Computed values

- Zr3CeBa4O12 [Im-3m, no. 229]: DFT-r2SCAN field gradient Vzz (Ba) 3.28 ×10²¹ V/m², field gradient's asymmetry (Ba) 0.00, quadrupole coupling size (Ba) 18.7 MHz, highest NQR line (Ba) 9.36 MHz, field gradient Vzz (Ce) 0.00 ×10²¹ V/m², field gradient Vzz (Zr) -5.70 ×10²¹ V/m²
- CuK5O2S [P4/mmm, no. 123]: r2SCAN+rVV10 field gradient Vzz (Cu) -9.94 ×10²¹ V/m², field gradient's asymmetry (Cu) 0.00, quadrupole coupling size (Cu) 52.9 MHz, highest NQR line (Cu) 26.5 MHz, field gradient Vzz (O) 5.66 ×10²¹ V/m², field gradient's asymmetry (O) 0.00
- MnSrO2Cl [Cmcm, no. 63]: r2SCAN+U field gradient Vzz (Cl) 0.164 ×10²¹ V/m², field gradient's asymmetry (Cl) 0.24, quadrupole coupling size (Cl) 0.324 MHz, highest NQR line (Cl) 0.164 MHz
- InCoHf [P-62m, no. 189]: DFT-r2SCAN field gradient Vzz (Hf) 9.52 ×10²¹ V/m², field gradient's asymmetry (Hf) 0.46, quadrupole coupling size (Hf) 776 MHz, highest NQR line (Hf) 163 MHz, field gradient Vzz (In) 7.37 ×10²¹ V/m², field gradient's asymmetry (In) 0.21
- SrAu4Ge3 [P4/mmm]: DFT-r2SCAN field gradient Vzz (Sr) -1.87 ×10²¹ V/m², field gradient's asymmetry (Sr) 0.00, quadrupole coupling size (Sr) 13.8 MHz, highest NQR line (Sr) 2.30 MHz
- Ga12IrCa4 [Im-3m, no. 229]: DFT-r2SCAN field gradient Vzz (Ca) 1.61 ×10²¹ V/m², field gradient's asymmetry (Ca) 0.00, quadrupole coupling size (Ca) 1.58 MHz, highest NQR line (Ca) 0.339 MHz, field gradient Vzz (Ir) 0.00 ×10²¹ V/m²
- CrIn2Te4 [P-3m1, no. 164]: r2SCAN+rVV10 field gradient Vzz (In) -6.89 ×10²¹ V/m², field gradient's asymmetry (In) 0.00, quadrupole coupling size (In) 129 MHz, highest NQR line (In) 21.4 MHz, field gradient Vzz (Cr) 0.28 ×10²¹ V/m², field gradient's asymmetry (Cr) 0.00
- Ba4PdPt3 [Pmm2]: DFT-r2SCAN field gradient Vzz (Pd) 8.14 ×10²¹ V/m², field gradient's asymmetry (Pd) 0.45, quadrupole coupling size (Pd) 130 MHz, highest NQR line (Pd) 37.6 MHz
- PtLa2SrO5 [P4/mbm, no. 127]: DFT-r2SCAN field gradient Vzz (Sr) -1.82 ×10²¹ V/m², field gradient's asymmetry (Sr) 0.00, quadrupole coupling size (Sr) 13.4 MHz, highest NQR line (Sr) 2.24 MHz, field gradient Vzz (La) 6.60 ×10²¹ V/m², field gradient's asymmetry (La) 0.93
- SnLaBa2Se5 [Cmc21, no. 36]: r2SCAN+rVV10 field gradient Vzz (La) 6.54 ×10²¹ V/m², field gradient's asymmetry (La) 0.10, quadrupole coupling size (La) 32.6 MHz, highest NQR line (La) 6.98 MHz, field gradient Vzz (Sn) 14.4 ×10²¹ V/m², field gradient's asymmetry (Sn) 0.92
- Ac2CdN2Br2 [C2/m]: r2SCAN+rVV10 field gradient Vzz (Cd) -39.1 ×10²¹ V/m², field gradient's asymmetry (Cd) 0.03, field gradient Vzz (Ac) 32.0 ×10²¹ V/m², field gradient's asymmetry (Ac) 0.65, field gradient Vzz (N) 4.73 ×10²¹ V/m², field gradient's asymmetry (N) 0.03
- ordered Ba0.75Sr0.25Po [Cmmm, no. 65]: r2SCAN+rVV10 field gradient Vzz (Sr) 0.22 ×10²¹ V/m², field gradient's asymmetry (Sr) 0.65, quadrupole coupling size (Sr) 1.64 MHz, highest NQR line (Sr) 0.263 MHz
- ordered Cs0.5K0.5Au2P [I-4m2, no. 119]: r2SCAN+rVV10 field gradient Vzz (Cs) 8.65 ×10²¹ V/m², field gradient's asymmetry (Cs) 0.00, quadrupole coupling size (Cs) 0.718 MHz, highest NQR line (Cs) 0.154 MHz, field gradient Vzz (K) 1.45 ×10²¹ V/m², field gradient's asymmetry (K) 0.00
- LaCuZn2Ga [Imm2]: DFT-r2SCAN field gradient Vzz (La) 7.00 ×10²¹ V/m², field gradient's asymmetry (La) 0.18, quadrupole coupling size (La) 34.9 MHz, highest NQR line (La) 7.44 MHz, field gradient Vzz (Cu) 1.38 ×10²¹ V/m², field gradient's asymmetry (Cu) 0.35
- BiIr2O6 [P-31m]: DFT-r2SCAN field gradient Vzz (Bi) -13.3 ×10²¹ V/m², field gradient's asymmetry (Bi) 0.00, quadrupole coupling size (Bi) 136 MHz, highest NQR line (Bi) 22.7 MHz, field gradient Vzz (O) -8.19 ×10²¹ V/m², field gradient's asymmetry (O) 0.15
- Al2FeMn [Pmm2, no. 25]: DFT-r2SCAN field gradient Vzz (Mn) 2.04 ×10²¹ V/m², field gradient's asymmetry (Mn) 0.94, quadrupole coupling size (Mn) 16.3 MHz, highest NQR line (Mn) 4.35 MHz, field gradient Vzz (Fe) -3.40 ×10²¹ V/m², field gradient's asymmetry (Fe) 0.48